W growth on W(110) by thermal ALD, half-cycle A: WF6, half-cycle B: Zn(C2H5)2 (doses: 10 Pa for 2 s then 100 Pa for 10 s, with 5 s purges) was studied in a mean-field microkinetic model on rev-vdW-DF2 (worse than guessing on published processes) (remark: this model missed its lab check; no growth of W, with solid C favoured; that may be false, as this functional puts deposition too far uphill), where its net W GPC at 100 °C equals 0.00 atoms/nm², its net W GPC at 200 °C equals 0.00 atoms/nm², its net W GPC at 300 °C equals 0.00 atoms/nm² and its net W GPC at 400 °C equals 0.00 atoms/nm².